Calculated properties

trigonal Ti₄Si₂CN in P3̄m1, neutral point defect N_{C}, 32-atom supercell, elemental reference states by DFT-HSE06 (remark: doubtful: it includes the strain energy of another functional's geometry) -> defect formation enthalpy ΔH_f -1.66 eV
trigonal Mn₈Ta₃Ti in P3m1 by DFT-PBEsol -> a 4.729 Å, length of lattice vector c 7.774 Å
hexagonal NaIBr₂ in P6₃/mmc, point defect Se_{Br}, substitution level 1/16 by r²SCAN+D3(BJ)-ATM -> substitution energy E_sub 1.69 eV
Sr2Ca2Mg in I4/mmm, (100) surface, 4.2 Å film by PET-OMAD-S (machine-learned potential) -> E_surf 0.48 J/m²
tetragonal AlPd₇Ge₂ in I4/mmm by DFT-HSE06 (remark: doubtful: it includes the strain energy of another functional's geometry) -> formation energy per atom -0.72 eV per atom
hexagonal ZnRbP(112̄0) surface in P6₃/mmc, 10.1 Å thick by DFT-HSE06 -> computed E_g^dir 1.831 eV
Ti2In2N in R-3m by DFT-PBEsol -> stiffness matrix element C33 231.6 GPa, stiffness matrix element C44 49.72 GPa, polycrystalline Poisson's ratio ν (Hill average) 0.286, longitudinal wave velocity of the polycrystalline aggregate 5.196 km s⁻¹, transverse sound velocity v_t of the polycrystalline aggregate 2.846 km s⁻¹, elastic Debye temperature θ_D 373.9 K
Sn₂TeSe₆, neutral point defect Te_{Sn} in a sheet, periodic cell with 27 atoms by HISS (remark: doubtful: the step to a band edge, which was taken from another method's bands, may not hold here) -> ionization potential 6.13 eV
InBi₃Sb₂Te₉, neutral point defect V_{Te} (site 7 of 9) in a sheet, periodic cell with 30 atoms by HISS -> E_vac − E_CBM 4.44 eV
RuNi2Cu in Cm by DFT-r2SCAN -> density of states within about 0.4 eV of the Fermi energy 1.108 states/eV per atom, spin polarization near the Fermi level -29.24 %, max. atomic spin moment m_s 0.772 μ_B
BiSbSeTe₂, neutral point defect V_{Sb} (site 3 of 3) in a sheet, periodic cell with 30 atoms by DFT-r2SCAN (remark: doubtful: the cell, or its vacuum, may be too small for this result) -> vertical distance between the top and bottom atoms 7.501 Å, average outward movement of the atoms coordinating the defect site 0.279 Å, max. displacement of host atoms 0.853 Å
Zr6NO2 in Pnnm, neutral O vacancy, 36-atom cell, from the pure elements by DFT-r2SCAN -> defect formation enthalpy ΔH_f 5.83 eV
PtAgBi2O6 in R3, neutral H interstitial, 30-atom cell by DFT-PBEsol -> max. displacement of host atoms 0.482 Å
monoclinic Cu₄PtCo₃ in P2/m, neutral point defect Pt_{Co} (next to 6 Co, 4 Cu and 2 Pt), 32-atom supercell, elemental reference states by r²SCAN+rVV10 -> defect formation enthalpy ΔH_f -0.50 eV
tetragonal Ag₃PdHf₂ in P4mm, neutral point defect V_{Hf} (next to 9 Ag and 1 Pd), 24-atom supercell, elemental reference states by r²SCAN+SOC -> defect formation enthalpy ΔH_f 1.38 eV
monoclinic Ni₂Co₃O₈ in C2/m by MACE-MPA-0 (machine-learned potential) -> isotropic shear modulus μ (Hill approximation) 62.98 GPa, isotropic Young's modulus in the Voigt–Reuss–Hill (VRH) scheme 166.1 GPa, polycrystalline Poisson's ratio ν (Hill average) 0.319, longitudinal wave velocity of the polycrystalline aggregate 6.502 km s⁻¹, transverse sound velocity v_t of the polycrystalline aggregate 3.353 km s⁻¹, elastic Debye temperature θ_D 525.4 K
monoclinic IrZr₁₀Sb₅ in C2, point defect Ta_{Zr} (site 4 of 6), substitution level 1/20 by DFT-HSE06 -> density of states within about 0.4 eV of the Fermi energy 0.548 states/eV per atom
monoclinic SnGe₂Si₂ in C2/m by DFT-PBEsol -> formation energy per atom 0.07 eV per atom
orthorhombic NiB in Pnma by DFT-PBEsol -> elastic Debye temperature θ_D 679.4 K
tetragonal Pd₄W in I4/m by MS1 -> density of states within about 0.2 eV of the Fermi energy 0.720 states/eV per atom
monoclinic W₂S₃Te in Cm, 2D form, 2-layer slab by DFT (LDA) (remark: doubtful) -> ionization potential 5.96 eV
Zr2NbSe6, As substituting for Se (next to 1 Nb and 2 Zr) in a sheet, 1 in 18 by DFT-HSE06 -> work function Φ 5.17 eV
orthorhombic Y₂ZnGeN₄ in Fmm2 by DFT-HSE06 -> computed energy gap 1.88 eV
double perovskite RuLa₂NaO₆, point defect Re_{Ru}, substitution level 1/4 by DFT-r2SCAN (remark: not the ground state) -> substitution energy E_sub -1.83 eV